Computed values

formula  symmetry  functional  result
Fe2IrGe  F-43m  DFT-r2SCAN  sizes of spin moments (with spin-orbit coupling, Ir) 0.33 μB; net spin moment (with spin-orbit coupling) 5.54 μB per formula unit
RbAmTe2  P63/mmc  r²SCAN+rVV10  sizes of spin moments (with spin-orbit coupling, Am) 6.00 μB; sizes of spin moments (with spin-orbit coupling, Te) 0.14 μB
CsAmCl3  P4/mbm  r²SCAN+rVV10  sizes of spin moments (with spin-orbit coupling, Am) 6.34 μB; net spin moment (with spin-orbit coupling) 6.86 μB per formula unit
Pb2AcUS6  R3  r²SCAN+rVV10  sizes of spin moments (with spin-orbit coupling, U) 1.09 μB
EuZn2Sb2  P-3m1  r²SCAN+rVV10  sizes of spin moments (with spin-orbit coupling, Eu) 6.83 μB; net spin moment (with spin-orbit coupling) 6.94 μB per formula unit
NaAgNpCl6  P-31c  r²SCAN+rVV10  sizes of spin moments (with spin-orbit coupling, Np) 2.73 μB; net spin moment (with spin-orbit coupling) 2.87 μB per formula unit
EuPt2  Fd-3m  DFT-r2SCAN  sizes of spin moments (with spin-orbit coupling, Eu) 6.75 μB; net spin moment (with spin-orbit coupling) 6.89 μB per formula unit
VSn4  Im-3m  DFT-r2SCAN  sizes of spin moments (with spin-orbit coupling, V) 2.01 μB
USnTe4  Cmc21  r²SCAN+rVV10  sizes of spin moments (with spin-orbit coupling, U) 2.00 μB; net spin moment (with spin-orbit coupling) 1.91 μB per formula unit
Li2YUF8  I-4  r²SCAN+U  sizes of spin moments (with spin-orbit coupling, U) 2.43 μB; net spin moment (with spin-orbit coupling) 2.90 μB per formula unit
BiMnO4  I41/amd  r²SCAN+U  sizes of spin moments (with spin-orbit coupling, Mn) 1.65 μB; net spin moment (with spin-orbit coupling) 1.99 μB per formula unit
Ca2MgNpO6  P21/c  DFT-r2SCAN  sizes of spin moments (with spin-orbit coupling, Np) 0.94 μB; net spin moment (with spin-orbit coupling) 0.95 μB per formula unit
Tl2USbTe4  P2/m  r²SCAN+rVV10  sizes of spin moments (with spin-orbit coupling, U) 2.55 μB
Li4LaBi2  P42/mnm  DFT-r2SCAN  sizes of spin moments (with spin-orbit coupling, La) 0.17 μB; net spin moment (with spin-orbit coupling) 0.77 μB per formula unit
Th2Fe2Si2C  C2/m  DFT-r2SCAN  sizes of spin moments (with spin-orbit coupling, Fe) 1.63 μB
Y7FeI12  R-3  r²SCAN+rVV10  sizes of spin moments (with spin-orbit coupling, Fe) 0.75 μB; net spin moment (with spin-orbit coupling) 1.00 μB per formula unit